DFT results

Hf3 S1 Se4 Te1 [P3m1]; PBE+D3(BJ); lattice constant a: 3.714 angstrom; lattice constant c: 18.45 angstrom
ordered Hf0.5Ti0.5Se2 [P2_1/m]; DFT-r2SCAN; lattice constant a: 6.784 angstrom; b-axis length: 3.840 angstrom; lattice constant c: 10.65 angstrom; mass density: 6.814 g/cm^3; mean NN distance: 2.618 angstrom; β (conventional cell): 107.7 deg
La2Si2O7 [P21/m], Bi substituting for Si (site 2 of 2), 25% Bi; DFT-r2SCAN; lattice constant a: 5.193 angstrom; b-axis length: 8.905 angstrom; lattice constant c: 7.599 angstrom; average distance from the impurity site to the 4 nearest atoms: 2.094 angstrom; atomic volume change ΔΩ/Ω_0: 3.542 %
In2GaAlO6 [Cm]; DFT-PBE; lattice constant a: 12.72 angstrom; b-axis length: 3.223 angstrom; lattice constant c: 6.078 angstrom; mass density: 5.732 g/cm^3; mean NN distance: 1.942 angstrom; β (conventional cell): 100.9 deg
alpha-Ge; DFT-PBE; lattice constant a: 5.769 angstrom [experiment: a = 5.657 Å (diamond)]
C15 ScCo2, Sc-site Zr (Zr_Sc), x_Zr = 25%; DFT-PBE; lattice constant a: 6.893 angstrom; average distance from the impurity site to the 16 nearest atoms: 2.891 angstrom; atomic volume change ΔΩ/Ω_0: 0.089 %
Ge3 Ti5 [P6_3/mcm]; DFT-PBEsol; lattice constant a: 7.500 angstrom; lattice constant c: 5.151 angstrom [experiment: a = 7.56, c = 5.23 Å (D8_8)]
Co1 Mn1 [P-6m2]; DFT-PBEsol; lattice constant a: 2.435 angstrom; lattice constant c: 3.896 angstrom; mass density: 9.448 g/cm^3; mean NN distance: 2.403 angstrom; shortest interatomic distance d_min: 2.403 angstrom
Si4 Ta1 Ti1 [Amm2], Si-site Ge (Ge_Si) (site 4 of 4), x_Ge = 8.33%; DFT-r2SCAN; lattice constant a: 3.583 angstrom; b-axis length: 3.545 angstrom; lattice constant c: 13.81 angstrom; average distance from the impurity site to the 8 nearest atoms: 2.616 angstrom; atomic volume change ΔΩ/Ω_0: 1.146 %
cinnabar HgTe [P3_121], Te-site As (As_Te), 1 out of 12; DFT-PBEsol; lattice constant a: 4.494 angstrom; lattice constant c: 10.04 angstrom; average distance from the impurity site to the 4 nearest atoms: 2.657 angstrom; atomic volume change ΔΩ/Ω_0: -1.786 %
infinite-layer CaCuO2; DFT-PBE; lattice constant a: 3.881 angstrom; lattice constant c: 3.212 angstrom [experiment: a = 3.85, c = 3.16 Å (tetragonal)]
Te [C2], biaxially strained by -2% in the (11-20) plane; PBE+D3(BJ); lattice constant a: 7.316 angstrom; b-axis length: 4.389 angstrom; lattice constant c: 5.855 angstrom
Bi1 Na1 Te2 [R3m]; DFT-PBEsol; lattice constant a: 5.242 angstrom; lattice constant c: 20.03 angstrom; mass density: 5.092 g/cm^3; mean NN distance: 2.930 angstrom; shortest interatomic distance d_min: 2.808 angstrom
ordered In0.4Ga0.6P0.2As0.8 [I-4m2]; DFT-PBEsol; lattice constant a: 4.093 angstrom; lattice constant c: 29.00 angstrom; mass density: 5.261 g/cm^3; mean NN distance: 2.487 angstrom; shortest interatomic distance d_min: 2.463 angstrom
La5Bi3 [P63/mcm]; DFT-PBEsol; lattice constant a: 9.601 angstrom; lattice constant c: 6.612 angstrom
Al1 Cd1 In1 O4 [Imma]; DFT-PBE; lattice constant a: 6.095 angstrom; b-axis length: 6.434 angstrom; lattice constant c: 8.977 angstrom
ordered Mg0.5Zn0.5O [P3m1]; DFT-PBE; lattice constant a: 3.298 angstrom; lattice constant c: 5.204 angstrom; mass density: 4.122 g/cm^3; mean NN distance: 1.995 angstrom; average distance d_avg from Mg to the 4 nearest atoms: 1.990 angstrom
As1 Ga3 Sb2 [P3m1]; DFT-PBE; lattice constant a: 4.294 angstrom; lattice constant c: 10.51 angstrom
Sc2Pt3Si2, (010) film, about 13 Å thick; DFT-PBEsol; lattice constant a: 4.027 angstrom; b-axis length: 6.329 angstrom; mean NN distance: 2.523 angstrom; geometric thickness (center to center of the outermost atoms): 11.45 angstrom
ordered Bi2PTe2.5Se0.5 [P3m1]; DFT-PBEsol; lattice constant a: 4.185 angstrom; lattice constant c: 22.91 angstrom
Ge1 O4 Pb1 Sr1 [P2_12_12_1]; DFT-PBE; lattice constant a: 6.083 angstrom; b-axis length: 7.416 angstrom; lattice constant c: 10.09 angstrom
Fe3 Ni4 Pd2 Pt3 [Pmm2]; DFT-PBE; lattice constant a: 3.759 angstrom; b-axis length: 3.782 angstrom; lattice constant c: 11.19 angstrom
Si3Ge2Sn [Imm2]; DFT-PBEsol; lattice constant a: 4.023 angstrom; b-axis length: 4.026 angstrom; lattice constant c: 17.09 angstrom; mass density: 4.178 g/cm^3; mean NN distance: 2.431 angstrom; minimum pair distance r_min (H atoms omitted): 2.387 angstrom
ordered Si0.5Ge0.5 [Amm2], -1.2% biaxial strain in the (100) plane ({110} of the parent cubic lattice); DFT-PBE; lattice constant a: 3.997 angstrom; b-axis length: 7.839 angstrom; lattice constant c: 11.08 angstrom